Computed values

According to r²SCAN, rhombohedral BiGeTe₃ (R-3, no. 148) has a shear modulus of 10 GPa and an E of 25 GPa. At the r²SCAN level, the point defect Vac_Ge⁰ in tetragonal MgAl₂GeN₄ (I-42m, no. 121) shows a vacancy-induced change in total magnetic moment of 0.00 μB.